compound  system  functional  remark  quadrupole coupling C_Q of ¹⁷O [MHz]
amorphous InGaZnO₄ with a low mass density of 5.53 g cm⁻³  O atom (bonded to 1 Ga and 3 Zn at 1.93 to 2.01 Å), quenched structure 5, no defects  HSE06 on r2SCAN geometries  such values missed their lab check; a learned potential made the glass  2.34